Computed values

BaTa2Nb2O6 (P4/mmm, tetragonal) / RPA on RPBE's orbitals, for r2SCAN's lowest face / RPA surface energy 1.34 J m⁻²
Mg2Si (Fm-3m, cubic) / RPA on RPBE's orbitals, for r2SCAN+rVV10's lowest face / RPA surface energy 0.72 J m⁻²
Y2CoAl4Ge2 (I4/mmm, tetragonal) / RPA on RPBE's orbitals, for r2SCAN's lowest face / RPA surface energy 1.17 J m⁻²
LiMgPtAl (F-43m, cubic) / RPA on RPBE's orbitals, for r2SCAN's lowest face / RPA surface energy 1.12 J m⁻²
SrZr3N4 (Pm-3m, cubic) / RPA on RPBE's orbitals, for r2SCAN+rVV10's lowest face / RPA surface energy 0.90 J m⁻²
Ti4C3 (C2/m) / RPA on RPBE's orbitals, for r2SCAN+rVV10's lowest face / RPA surface energy 2.15 J m⁻²
rock-salt HfC (Fm-3m) / RPA on RPBE's orbitals, for r2SCAN's lowest face / RPA surface energy 2.12 J m⁻²
TiGeSb (P4/nmm) / RPA on RPBE's orbitals, for r2SCAN's lowest face / RPA surface energy 1.11 J m⁻²
ErOF (R-3m) / RPA on RPBE's orbitals, for r2SCAN's lowest face / RPA surface energy 0.56 J m⁻²
MgMoB4 (P6/mmm, hexagonal) / RPA on RPBE's orbitals, for r2SCAN+rVV10's lowest face / RPA surface energy 1.90 J m⁻²
Sc3HgN (Pm-3m, cubic) / RPA on RPBE's orbitals, for r2SCAN+rVV10's lowest face / RPA surface energy 1.73 J m⁻²
SmPd2Al3 (P6/mmm) / RPA on RPBE's orbitals, for r2SCAN's lowest face / RPA surface energy 1.65 J m⁻²
B20 NiSi / RPA on RPBE's orbitals, for r2SCAN's lowest face / RPA surface energy 1.00 J m⁻²
HfTe3 (P21/m, monoclinic) / RPA on RPBE's orbitals, for r2SCAN+D4's lowest face / RPA surface energy 0.16 J m⁻²
tetragonal SiS2 (I-42d, tetragonal) / RPA on RPBE's orbitals, for r2SCAN's lowest face / RPA surface energy 0.74 J m⁻²
NaCl-type TmP / RPA on RPBE's orbitals, for r2SCAN's lowest face / RPA surface energy 0.98 J m⁻²
δ-Pd2Al3 (P-3m1) / RPA on RPBE's orbitals, for r2SCAN's lowest face / RPA surface energy 1.52 J m⁻²
Nb2C (P-3m1, trigonal) / RPA on RPBE's orbitals, for r2SCAN's lowest face / RPA surface energy 2.72 J m⁻²
ScGe (Cmcm) / RPA on RPBE's orbitals, for r2SCAN's lowest face / RPA surface energy 1.23 J m⁻²
Sr2IrAl (Amm2, orthorhombic) / RPA on RPBE's orbitals, for r2SCAN's lowest face / RPA surface energy 0.47 J m⁻²
YZrBi (I4/mmm, tetragonal) / RPA on RPBE's orbitals, for PBEsol's lowest face / RPA surface energy 0.98 J m⁻²
MgPtIn (F-43m) / RPA on RPBE's orbitals, for r2SCAN's lowest face / RPA surface energy 0.95 J m⁻²
Sc2BiSe (R-3m, rhombohedral) / RPA on RPBE's orbitals, for r2SCAN+rVV10's lowest face / RPA surface energy 0.58 J m⁻²
HfNi2 (I4/mmm, tetragonal) / RPA on RPBE's orbitals, for r2SCAN's lowest face / RPA surface energy 1.94 J m⁻²